Computed values

Crystal, Space group, System, Method, Remark, Result
ZnCdSr2O2Te2, P3m1, -, r2SCAN, -, volume per atom 24.7 A^3/atom
barium copper oxide BaCu2O2, I41/amd, -1.5% biaxial strain parallel to (110), HSEsol, -, calculated smallest direct gap 2.458 eV
zinc tin oxide ZnSn3O4, I4mm, -, r2SCAN+D3(BJ), -, formation energy per atom -1.34 eV/atom
niobium zirconium nitride NbZrN2, P-6m2, constrained to the HfZrN2 lattice, HSE06, -, calculated band gap E_g 0.00 eV
niobium carbide Nb3C2, Cmcm, -, HSE06, -, calculated band gap E_g 0.00 eV
In2PtGeO6, R3, "+3.6% [0001] uniaxial strain, lateral dimensions fixed", LDA, -, calculated band gap E_g 0.00 eV
magnesium tantalum oxide Mg2Ta2O7, Fd-3m, -, SCAN, -, calculated band gap E_g 3.45 eV
MoCr5 intermetallic, Cmmm, -, r2SCAN, "doubtful: a missing or small moment may come from starting with too little spin, or none", formation energy per atom 0.29 eV/atom
Ir2Ni intermetallic, P-3m1, +0.75% biaxial strain parallel to (11-20), PBEsol, -, D(E) averaged from about 0.2 eV below to about 0.2 eV above E_F 1.337 states/eV per atom; average v_F 3.818 10⁵ m/s; strain energy 2.953 meV atom⁻¹; direction-averaged in-plane stress σ_ip (positive for tension) 4.831 GPa
NbCo3, I4/mmm, at 6 GPa, PBEsol, -, M_orb for the most magnetic atomic species 0.030 Bohr magnetons
magnesium beryllium zinc sulfide MgBeZn4S6, Cm, -2% uniaxial deformation along [100], evGW0@r2SCAN, -, calculated smallest direct gap 4.389 eV
zirconium zinc antimonide Zr6ZnSb2, P-62m, -, PET-OMat-S (machine-learned potential), -, formation energy per atom -0.51 eV/atom